First-principles data

PBEsol predicts that ZnRh₃Ca₂ (space group R-3m) has a volume of 17 Å³ per atom.
HSE12s+SOC gives Ga₃RhIr₂Mg₃ (space group P-62m) a calculated band gap of 0.0 eV.
HSE12s gives AuPtTi (space group P4/nmm) a calculated band gap of 0.0 eV.
HISS gives GaIn₂Hf (space group I-4m2) (on the lattice of HfIn2Al) (remark: without LO-TO splitting) a highest zone-center phonon of 182 cm⁻¹.
optB88-vdW gives AlSb (space group P4₂/mnm) (on the lattice of GaSb) a lowest optical phonon at the zone centre (negative if imaginary) of 14.87 cm⁻¹.
r2SCAN+D3(BJ) predicts that Sb₂Te (space group P4/nmm) has a density of states within about 0.2 eV of the Fermi level of 0.403 states/eV per atom.
r2SCAN predicts that In₅N₄P (space group R3m) (-0.75% uniaxial strain along [0001]) has a volume of 17 Å³ per atom.
HSE06+BSE predicts that ordered MgS₀.₅Se₀.₅ (space group R-3m) has a refractive index at 589 nm with excitons of 2.589.
r2SCAN predicts that BaCa2P2 (space group P-3m1) (remark: without LO-TO splitting) has a highest zone-center phonon of 249 cm⁻¹.
PBEsol gives CuPSe (space group Pmn2₁) a lowest optical phonon at the zone centre (negative if imaginary) of 83.50 cm⁻¹, an electron-phonon coupling constant λ of 0.491 and an electrons' mean free path at 300 K of 5.686 nm.
vdW-DF gives AuCu₄Lu (space group F-43m) a density of states within about 0.2 eV of the Fermi level of 0.538 states/eV per atom.
SOGGA gives Ga₂Ni₄LaY (space group P-6m2) a volume of 17 Å³ per atom.
PET-MAD-S 1.6 (machine-learned potential) predicts that ScBSe3 (space group R-3c) has a lowest optical phonon at the zone centre (negative if imaginary) of 61.09 cm⁻¹, a mean lattice thermal conductivity at 300 K of 4.732 W/(m K), a lattice thermal conductivity across the c axis at 300 K of 4.505 W/(m K), a lattice thermal conductivity along the c axis at 300 K of 5.186 W/(m K) and a mean lattice thermal conductivity at 300 K with a single isotope of each element of 4.917 W/(m K).
r2SCAN+D3(BJ)-ATM gives Hf2SnGeO8 (space group I-4m2) an electron effective mass of 0.45 electron masses.
OFR2 predicts that Y2ZrScP2 (space group Immm) has a density of states within about 0.2 eV of the Fermi level of 1.092 states/eV per atom.
MGGAC predicts that W₂InYO₈ (space group P-3m1) (remark: doubtful) has an electron effective mass of 1.27 electron masses.